Cs<sub>2</sub>I<sub>6</sub>InSb (space group R-3, #148) / r²SCAN+rVV10 / absorption cross section per unit volume of a small sphere in water from 400 to 700 nm 24 μm²/μm³ / absorption cross section per unit volume of a small sphere in water from 700 to 1350 nm 6.4 μm²/μm³
Ba<sub>6</sub>I<sub>3</sub>PSe<sub>2</sub> (space group C2/m, #12) / r²SCAN+rVV10 / Drude plasma energy ħΩ_p 2.95 eV / RMS Fermi velocity 5.76 ×10⁵ m/s / ρ·λ 33.3 ×10⁻¹⁶ Ω m² / smallest principal plasma frequency 2.75 eV / highest plasma frequency ω<sub>p</sub> in any direction 3.08 eV / electrical resistivity times electron mean free path (ρ·λ) for transport along the best axis 31.2 ×10⁻¹⁶ Ω m²
intermetallic SrMgZn<sub>2</sub>In<sub>2</sub> (space group P-3m1, #164) / r2SCAN meta-GGA / mean net atomic charge of Sr from Bader analysis 1.35 e / mean net atomic charge of Mg from Bader analysis 1.52 e / mean net atomic charge of Zn from Bader analysis -0.62 e / mean net atomic charge of In from Bader analysis -0.81 e
platinum rhodium selenide (PtRh<sub>3</sub>Se<sub>8</sub>) (space group C2/m, #12) / r²SCAN+rVV10 / unscreened Drude plasma energy 4.05 eV / minimum Drude plasma frequency over polarization directions 3.35 eV / lowest plasmon energy 21.54 eV / solar absorptance at zero transmittance 46 % / light transmittance τ<sub>v</sub> of a 10 nm layer 25 % / hyperbolic window width 0.00 eV
Ca<sub>2</sub>O<sub>5</sub>Te (space group P2<sub>1</sub>/c, #14) / r2SCAN meta-GGA / energy above the hull (EAH) 2 meV/atom / cohesion energy 4.96 eV atom⁻¹ / D<sub>calc</sub> 4.55 g/cm^3 / heat of formation with spin-orbit effects included -2.368 eV atom⁻¹
C<sub>11</sub>H<sub>14</sub>CuN<sub>4</sub>O<sub>7</sub> (space group P-1, #2) / r²SCAN+rVV10 / 2p-projected electron count per N site in the occupied bands 3.7 / band center ε_2p − E<sub>VBM</sub> of occupied N states -5.03 eV / 1s-projected electron count per H site in the occupied bands 0.5 / band center ε_1s − E<sub>VBM</sub> of occupied H states -6.52 eV
hafnium zirconium tantalum nitride (Hf<sub>3</sub>Zr<sub>4</sub>TaN<sub>8</sub>) (space group R-3m, #166) / r2SCAN meta-GGA / formation energy per atom -1.81 eV atom⁻¹
SrYGe3 (space group Cmcm) / r2SCAN meta-GGA / 4d-projected local density of states at the Fermi level per eV per strontium atom 0.41 / 4d-projected local density of states at the Fermi level per eV per yttrium atom 0.69 / 4s-projected local density of states at the Fermi level per eV per germanium atom 0.036 / 4p-projected local density of states at the Fermi level per eV per germanium atom 0.29
AsSb<sub>3</sub>Te<sub>4</sub>Y<sub>8</sub> (space group R-3m, #166) / r²SCAN+rVV10 / density of states at the Fermi level 0.41 per eV per atom
intermetallic Ba<sub>2</sub>Rh<sub>4</sub>InSn<sub>3</sub> (space group P-4m2, #115) / r2SCAN meta-GGA / wavelength of the reflectance dip 660 nm / minimum reflectance of the dip 52 %
Al<sub>2</sub>MnS<sub>2</sub>Se<sub>2</sub> (space group C2, #5) / r2SCAN meta-GGA / elastic constant C<sub>11</sub> 80.6 GPa / elastic constant C<sub>12</sub> 36.9 GPa / elastic constant C<sub>13</sub> 15.4 GPa / elastic constant C<sub>22</sub> 61.5 GPa / elastic constant C<sub>23</sub> 34.5 GPa / elastic constant C<sub>33</sub> 67.9 GPa
CrSiF6·4H2O (space group P21/c) / r²SCAN+U+rVV10 / V<sub>zz</sub>(Cr) -3.69 ×10²¹ V/m² / η<sub>Q</sub>(Cr) 0.22 / magnitude of C<sub>Q</sub>(Cr) 13.4 MHz / Cr NQR frequency ν<sub>NQR</sub> (highest line) 6.74 MHz / V<sub>zz</sub>(Si) -1.39 ×10²¹ V/m² / η<sub>Q</sub>(Si) 0.48
τ-boride AlB<sub>14</sub>Ni<sub>20</sub> / r2SCAN meta-GGA / L* value 77 / a* coordinate in CIELAB color space -2 / CIE b* 8 / metric chroma C*<sub>ab</sub> 8
intermetallic La<sub>5</sub>Rh<sub>2</sub>Ag<sub>2</sub> (space group Cmce, #64) / r2SCAN meta-GGA / resistivity–mean free path product along the worst axis 29.5 ×10⁻¹⁶ Ω m²
In8GaSn6 (space group R-3) / r2SCAN meta-GGA / unscreened Drude plasma energy 4.76 eV / minimum Drude plasma frequency over polarization directions 4.37 eV / lowest plasmon energy 11.92 eV / localized surface plasmon resonance quality factor −ε<sub>1</sub>/ε<sub>2</sub> at 633 nm 1.2 / solar absorptance at zero transmittance 18 % / light transmittance τ<sub>v</sub> of a 10 nm layer 11 %
barium indium germanide (Ba<sub>2</sub>In<sub>6</sub>Ge<sub>3</sub>) (space group P-62m, #189) / r2SCAN meta-GGA / average volume per atom 28.4 Å³/atom